r2SCAN meta-GGA gives C5H3Br2N in Pnma a non-SOC r2SCAN band gap of 3.70 eV.
r2SCAN meta-GGA gives C3H3N7O3 in P-1 a non-SOC r2SCAN band gap of 3.28 eV.
r2SCAN meta-GGA predicts that C12H16Cl4N2O6Pd in P-1 has a non-SOC r2SCAN band gap of 1.92 eV.
r2SCAN meta-GGA predicts that CaLuIO6 in P-31c, #163 has a non-SOC r2SCAN band gap of 3.28 eV.